DFT results

We ran RPBE//r2SCAN+rVV10 on Ge(110), with one H on each top Ge atom, after replacing 6.6 H per nm² by Cl (1.36 nm² cell) (remark: r2SCAN+rVV10 missed its lab check on level shifts) and found that its shift of the vacuum level from the unmodified surface, relative to the potential deep in the slab is 1.48 eV.
We ran r2SCAN+rVV10 on GaN(10-10) terminated by one OH per top Ga and one H per top N, loaded with 8.1 HCl/nm² (surface area of 0.99 nm² per cell) (remark: a rebuilt layer, which a real surface needn't reach) and found that its shift of the vacuum level from the unmodified surface, relative to the potential deep in the slab is 1.78 eV.